First-principles data

Crystal  System  Theory  Remark  Reaction energy at infinite separation of the adsorbed species [eV]
reaction Al(Me-amd)(CH3)* → Al(CH3)* + Me-amd* on Ru(10-11)  Me-amd: N,N'-dimethylacetamidinate  rev-vdW-DF2  this method puts whole depositions too far uphill  -0.32
loss of one H atom from adsorbed SiHCl to the Mo(110) surface, leaving SiCl* and H*  -  RPBE//rev-vdW-DF2  not checked against measurements  -0.46